DFT results

## Sc3GaO [Pmmm]
HSE03 results
calculated band gap: 0.0 eV

## monoclinic Al₁₁As₄Sb₈Si [No. 8]
HSE06 results
calculated widest gap near the Fermi level: 0.455 eV
calculated gap between filled and empty levels: 0.000 eV

## tetragonal Mn₅Ta₄W [No. 123]
PET-OMat-S (machine-learned potential) results
shear modulus (Hill average): 106.0 GPa
Young's modulus (Hill average): 276.1 GPa
elastic constant C11: 413.3 GPa
elastic constant C12: 143.8 GPa
elastic constant C13: 140.9 GPa
elastic constant C33: 417.4 GPa

## SrBiO3 [R3]
PBEsol results
formation energy: -1.9 eV/atom